formula	space group	functional	result
Bi2PdY6	No. 189	r2SCAN+rVV10	modulus of rigidity 36.2 GPa; Young's modulus E 91.2 GPa; Poisson's ratio σ 0.26; density 6.90 g/cm³; B 63.1 GPa; universal anisotropic index 0.16
C3InZr4	No. 194	r²SCAN	plasma energy 3.06 eV; Fermi-surface rms average of vF 5.18 ×10⁵ m/s; interconnect figure of merit ρλ 27.8 ×10⁻¹⁶ Ω m²; lowest plasma frequency ωp 1.51 eV; plasma frequency along the direction where it is highest 3.59 eV; figure of merit ρλ along the optimal transport axis 20.6 ×10⁻¹⁶ Ω m²